Formula	Space group	Method	Total magnetic moment per atom [μ_B/atom]
LiBiNi<sub>30</sub>O<sub>32</sub>	P4/mmm, no. 123	r2SCAN+U	0.00